Calculated properties

Within r2SCAN, diffusion of Sc-site La via Sc vacancies in C-type Sc2O3 (path: the lowest for long-range travel, charge -3) (remark: a rival form or path lies close; it may have changed its form; not checked against measurements) is found to have a diffusion barrier with +2% equibiaxial strain applied in the (001) plane (most favourable orientation) of 2.802 eV.